First-principles data

With LDA, we obtain for Ta6W5Nb (Immm, #71) (-1.5% (001) biaxial strain, out-of-plane dimension fixed) a DOS within ~0.4 eV of E_F of 0.817 states/eV per atom. With SCAN+rVV10, we obtain for Ir21B6Sn2 (Fm-3m, #225) (P = 20 GPa) a DOS within ~0.4 eV of E_F of 0.550 states/eV per atom. Calculations on Sc4ZrSe (C2/c, #15) with MS1 yield a DOS within ~0.4 eV of E_F of 0.943 states/eV per atom. Calculations on Hf4CoNi3Ge4 (I-42m) (+2% biaxial strain in the (001) plane) with PBEsol yield a DOS within ~0.4 eV of E_F of 0.665 states/eV per atom, an E(ε) − E(0) of 9.487 meV/atom and an average in-plane stress (σ_xx + σ_yy)/2 (tensile > 0) of 4.910 GPa. With LDA, we obtain for CaRu4Sb12 skutterudite (remark: doubtful: the average over energy may be far from the value at the Fermi level itself, and can even change the other way) a DOS within ~0.4 eV of E_F of 0.647 states/eV per atom. With MS-B86bl, we obtain for BaOsFeO6 (P-31m, #162) a DOS within ~0.4 eV of E_F of 0.394 states/eV per atom, a spin polarization near the Fermi level of -26.60 % and a largest atomic spin magnetic moment of 2.195 Bohr magnetons. Calculations on Ag2FeCuBi2O8 (P-4) with OFR2 yield a DOS within ~0.4 eV of E_F of 0.359 states/eV per atom, a spin polarization near the Fermi level of 19.82 % and a largest atomic spin magnetic moment of 2.697 Bohr magnetons. With r2SCAN, we obtain for Nb4W2Si3Ge (Imma) a DOS within ~0.4 eV of E_F of 0.551 states/eV per atom and a total energy with respect to the Amm2-ordered phase of 2.561 meV/atom. With BEEF-vdW, we obtain for Sn4BiAs2 (P1, #1) a DOS within ~0.4 eV of E_F of 0.285 states/eV per atom. With EV93, we obtain for PtTi (C2/m, #12) a DOS within ~0.4 eV of E_F of 1.026 states/eV per atom. Calculations on CoNiSi (Pnma, #62) with r2SCAN yield a DOS within ~0.4 eV of E_F of 0.769 states/eV per atom. With r2SCAN, we obtain for NbCrPt14 (P-1, #2) a DOS within ~0.4 eV of E_F of 0.987 states/eV per atom, a spin polarization near the Fermi level of 16.47 % and a largest atomic spin magnetic moment of 3.055 Bohr magnetons. With PBEsol, we obtain for Cr2Cu2SbS6 (C2/m, #12) (uud state) a DOS within ~0.4 eV of E_F of 0.194 states/eV per atom, a spin polarization near the Fermi level of 9.72 %, a largest atomic spin magnetic moment of 2.427 Bohr magnetons and an energy relative to the ferromagnetically initialized state of 123.9 meV per Cr atom. With r²SCAN+D4, we obtain for C4N5S3 (P-1, #2) (+1% uniaxial deformation along [010]) a DOS within ~0.4 eV of E_F of 0.182 states/eV per atom, an E(ε) − E(0) of 0.092 meV/atom and an axial stress under uniaxial loading (tensile positive) of 0.228 GPa. With HSE06, we obtain for MnCoPd2Cu8 (I4mm) (on the lattice of MnCoPd2Ni8) a DOS within ~0.4 eV of E_F of 0.262 states/eV per atom, a spin polarization near the Fermi level of -19.19 % and a largest atomic spin magnetic moment of 4.095 Bohr magnetons. With mBEEF, we obtain for L12 LaPd3 (Pm-3m, #221) a DOS within ~0.4 eV of E_F of 0.281 states/eV per atom.